DFT results

According to PBE+U, GdLaNi7 [R-3m] has a magnetic moment of 0.66 μB/atom.
According to PET-OMAD-S+D3(BJ) (machine-learned potential), ordered In0.5Ga0.5S [P-3m1, no. 164] has a formation energy of -0.63 eV/atom.